| Compound | Symmetry | Case | Method | Mean atomic volume [Å^3/atom] |
|---|---|---|---|---|
| AuAgCo4Zr6 | I4/mmm, No. 139 | -0.5% uniaxial deformation along [001] | HSE06 | 17.1 |
| Ga3Al4As6Sb | Imm2 | - | GFN1-xTB (tight binding) | 23.3 |